{"compound": "orthorhombic MoAlB4", "space_group": "Immm, #71", "system": "sulfur atom occupying a boron lattice site (S(B)), 1 in 16", "method": "r2SCAN", "density of states within about 0.4 eV of the Fermi level [states/eV per atom]": 0.247}
{"compound": "Ba2Sc2Sb2P", "space_group": "I4/mmm", "system": "neutral Sc-on-Sb antisite, 35-atom cell", "method": "TM", "density of states within about 0.4 eV of the Fermi level [states/eV per atom]": 0.927}
{"compound": "hexagonal Ta2AgAl3", "space_group": "P6_3/mmc, #194", "method": "LDA", "density of states within about 0.4 eV of the Fermi level [states/eV per atom]": 0.310}
{"compound": "trigonal ordered Ta0.5Nb0.5WS4", "space_group": "P3m1, #156", "method": "r2SCAN", "density of states within about 0.4 eV of the Fermi level [states/eV per atom]": 0.336}
{"compound": "monoclinic Cs2TaBr2I4", "space_group": "C2/m, #12", "system": "barium atom occupying a cesium lattice site (Ba(Cs)), 1 in 8", "method": "HSE06", "density of states within about 0.4 eV of the Fermi level [states/eV per atom]": 0.317}
{"compound": "tetragonal BaFeRhP2", "space_group": "I-4m2, #119", "system": "neutral barium vacancy defect (Vac(Ba)), 25-atom cell", "method": "mBEEF", "density of states within about 0.4 eV of the Fermi level [states/eV per atom]": 0.345}
{"compound": "tetragonal MgPd2Ga", "space_group": "P4/mmm, #123", "method": "HISS", "density of states within about 0.4 eV of the Fermi level [states/eV per atom]": 0.278}
{"compound": "A15 V3Au", "space_group": "Pm-3n", "system": "Ag substituting for V, 1 in 24", "method": "PBEsol", "density of states within about 0.4 eV of the Fermi level [states/eV per atom]": 1.278}
{"compound": "tetragonal Ta3W2Mo", "space_group": "P4/mmm, #123", "method": "r2SCAN", "density of states within about 0.4 eV of the Fermi level [states/eV per atom]": 0.745}
{"compound": "monoclinic In5Se6", "space_group": "C2/m, #12", "system": "chlorine atom occupying a selenium lattice site (Cl(Se)) (site 2 of 2), 16.7% Cl", "method": "PBEsol", "density of states within about 0.4 eV of the Fermi level [states/eV per atom]": 0.119}
{"compound": "rhombohedral Ca3PtZn8", "space_group": "R-3m, #166", "system": "neutral calcium vacancy defect (Vac(Ca)) (20-fold site), 48-atom cell", "method": "r2SCAN+SOC", "density of states within about 0.4 eV of the Fermi level [states/eV per atom]": 0.418}
{"compound": "tetragonal Pd3Se4", "space_group": "I4_1/amd, #141", "system": "chlorine atom occupying a selenium lattice site (Cl(Se)), 1 in 16", "method": "LDA", "density of states within about 0.4 eV of the Fermi level [states/eV per atom]": 0.548}
{"compound": "trigonal Mg6La2Si3", "space_group": "P31m, #157", "system": "neutral magnesium vacancy defect (Vac(Mg)) (7-fold site), 66-atom cell", "method": "HLE17", "remark": "doubtful", "density of states within about 0.4 eV of the Fermi level [states/eV per atom]": 0.719}
{"compound": "C15b Laves phase MgCu4Sn", "method": "WC", "density of states within about 0.4 eV of the Fermi level [states/eV per atom]": 0.211}
{"compound": "trigonal Ti2TaB6", "space_group": "P-31m, #162", "method": "LDA", "density of states within about 0.4 eV of the Fermi level [states/eV per atom]": 0.225}
{"compound": "MgRh6Si4", "space_group": "P-6m2", "system": "neutral Rh vacancy (4-fold site), 33-atom cell", "method": "r2SCAN", "density of states within about 0.4 eV of the Fermi level [states/eV per atom]": 0.337}
{"compound": "MnP-type PdSi", "method": "HISS", "density of states within about 0.4 eV of the Fermi level [states/eV per atom]": 0.213}
{"compound": "cubic HfNbCr4", "space_group": "F-43m, #216", "system": "vanadium atom occupying a chromium lattice site, 1 in 16", "method": "r2SCAN", "density of states within about 0.4 eV of the Fermi level [states/eV per atom]": 0.611}
{"compound": "monoclinic Ta6WC7", "space_group": "C2/m, #12", "system": "neutral carbon vacancy defect (Vac(C)) (site 3 of 4), 56-atom cell", "method": "HSE06", "density of states within about 0.4 eV of the Fermi level [states/eV per atom]": 0.285}
{"compound": "tetragonal LaY4In5", "space_group": "P4/mmm, #123", "method": "r2SCAN", "density of states within about 0.4 eV of the Fermi level [states/eV per atom]": 0.547}
{"compound": "orthorhombic CaTi2O4", "space_group": "Cmcm, #63", "system": "antimony atom occupying a titanium lattice site (Sb(Ti)), 1 in 12", "method": "r2SCAN+SOC", "density of states within about 0.4 eV of the Fermi level [states/eV per atom]": 0.383}
{"compound": "tetragonal Mn4VFeAl2", "space_group": "P4/mmm, #123", "method": "LDA", "density of states within about 0.4 eV of the Fermi level [states/eV per atom]": 0.985, "spin polarisation near the Fermi level [%]": -22.25, "largest spin moment on one atom [μB]": 1.533}
{"compound": "CrSb3S8", "space_group": "R-3m", "system": "neutral S vacancy (next to 3 Sb), 24-atom cell", "method": "HSE06", "density of states within about 0.4 eV of the Fermi level [states/eV per atom]": 0.227, "spin polarisation near the Fermi level [%]": 9.17, "net spin moment of the cell [μB]": 3.017, "largest spin moment on one atom [μB]": 2.780}
{"compound": "cubic CoPt3", "space_group": "Pm-3m, #221", "observed": "ordered moment 1.64 μB (Cu3Au type, for Co, atomically ordered)", "method": "PBEsol+SOC", "density of states within about 0.4 eV of the Fermi level [states/eV per atom]": 1.341, "largest spin moment on one atom [μB]": 1.850, "largest orbital moment on one atom, in size [μB]": 0.059}